Calculated properties

Sr<sub>2</sub>ZrFeO<sub>6</sub> in Fm-3m, No. 225 / MS-B86bl / net spin moment 0.20 μB per atom